Computed values

We ran PET-OMat-S (machine-learned potential) on GaInSb2 in C222 and found that its lowest ω_opt(Γ) (< 0 if imaginary) is 17.94 1/cm.
We ran optB88-vdW on WS3 in Pm-3m (remark: doubtful) and found that its lowest ω_opt(Γ) (< 0 if imaginary) is -41.97 1/cm.
When PI3 in P63 is calculated with rev-vdW-DF2, the lowest ω_opt(Γ) (< 0 if imaginary) is 32.99 1/cm.
When InGaPSb in R3m (+1.6% uniaxial strain along [0001]) is calculated with PET-MAD-S 1.6 (machine-learned potential), the lowest ω_opt(Γ) (< 0 if imaginary) is 53.60 1/cm.